Simulation summary

cubic scandium oxide, scandium vacancy defect adjacent to a nitrogen-for-oxygen substitution, charge +2, on the Sc site with 6 O at 2.08 to 2.16 Å, atom: Sc with 5 O at 2.01 to 2.11 Å, 2.3 Å from the defect
functional: HSE06 ΔSCF on r²SCAN geometries
remark: such values missed their lab check, which had only other elements
core-level Sc 2p binding-energy shift (relative to the same site in the perfect crystal): 0.53 eV
core-level Sc 2p binding-energy shift (relative to the mean over Sc's sites in the perfect crystal): 0.50 eV